Computed values

formula	symmetry	method	remark	energy of mixing from SrAcO2I and SrYO2I in the I4mm structure [meV/atom]
Ac1 I2 O4 Sr2 Y1	#38	revTPSS	doubtful: it includes the strain energy of another functional's geometry	-2.656